DFT results

TiNbH4 (space group R-3m) by revPBE → density of states within about 0.4 eV of the Fermi energy 0.390 states/eV per atom
lanthanum rhodium boride LaRh<sub>3</sub>B<sub>2</sub> (space group No. 191) by r²SCAN → density of states within about 0.4 eV of the Fermi energy 0.422 states/eV per atom
Pt7Au (space group Fm-3m), Pd substituting for Pt (next to 2 Au and 10 Pt), 3.57% Pd by r²SCAN → density of states within about 0.4 eV of the Fermi energy 1.225 states/eV per atom
tantalum nitride Ta<sub>4</sub>N<sub>5</sub> (space group No. 87), neutral vacant nitrogen site (VN) (5-fold site), 36-atom supercell by PBEsol → density of states within about 0.4 eV of the Fermi energy 0.244 states/eV per atom
MoS<sub>2</sub>Se<sub>2</sub>Ti (space group No. 187), chlorine dopant on a sulfur site (ClS), 1-in-8 replacement by GFN1-xTB (tight binding) (remark: doubtful: it relaxed to a cell whose proportions differ from the given one's by over 8%) → density of states within about 0.4 eV of the Fermi energy 0.644 states/eV per atom
MoS<sub>8</sub>SnTiW (space group No. 2) by PBE → density of states within about 0.4 eV of the Fermi energy 0.464 states/eV per atom, highest Gamma-point phonon wavenumber of the calculated cell 362.3 cm⁻¹
omega-phase Ti by PBE → density of states within about 0.4 eV of the Fermi energy 1.106 states/eV per atom
InSbTe3 (space group R3m) by LDA → density of states within about 0.4 eV of the Fermi energy 0.274 states/eV per atom
titanium iridium platinum silicide Ti<sub>2</sub>IrPtSi<sub>4</sub> (space group No. 6), hafnium dopant on a titanium site (HfTi) (site 1 of 2), (100) biaxial strain ε<sub>∥</sub> = +1.5% (ordered-cell indexing), 12.5% Hf by LDA → density of states within about 0.4 eV of the Fermi energy 0.468 states/eV per atom
intermetallic Zr<sub>2</sub>Fe (space group No. 140), aluminum dopant on an iron site (AlFe), 1-in-8 replacement by PBEsol → density of states within about 0.4 eV of the Fermi energy 1.122 states/eV per atom
HfZrTaS6, sheet by PBE (remark: doubtful) → density of states within about 0.4 eV of the Fermi energy 0.325 states/eV per atom
molybdenum rhenium sulfide MoReS<sub>4</sub> (space group No. 2), selenium dopant on a sulfur site (SeS) (site 3 of 4), 1-in-16 replacement by WC (remark: doubtful: the cells may differ in a second way, such as a distortion that only some of them made, so their differences needn't come from the stated change) → density of states within about 0.4 eV of the Fermi energy 0.383 states/eV per atom